First-principles data

[WC] ZrGaSi in P-6m2, no. 187: N(E) within ~0.2 eV of E_F = 0.633 states/eV per atom, ⟨v_F⟩ = 5.816 10⁵ m/s